With DFT (r2SCAN), we obtain for SrMg6Cu6 [Immm] a ρλ along the worst axis of 13.1 ×10⁻¹⁶ Ω m².

Calculations on HfTiSi$_{2}$ [Pmc2$_{1}$] with DFT (r2SCAN) yield a ρλ along the worst axis of 35.7 ×10⁻¹⁶ Ω m².